DFT results

| Compound | Functional | Bond length r(Ta–C) (reactant 1, reacting bond) [Å] | Mayer bond order of the first reactant's reacting tantalum–carbon bond | Ta partial charge in the first reactant (Hirshfeld scheme) [e] | Length of the hydrogen–bromine bond that reacts in the second reactant [Å] | H-Br Mayer BO (reacting bond, reactant 2) |
|---|---|---|---|---|---|---|
| the gas-phase protolysis TaH3Cp2 + HBr → TaH3CpBr + CpH | ωB97X-D3(BJ) | 2.38 | 2.00 | 0.25 | 1.42 | 0.99 |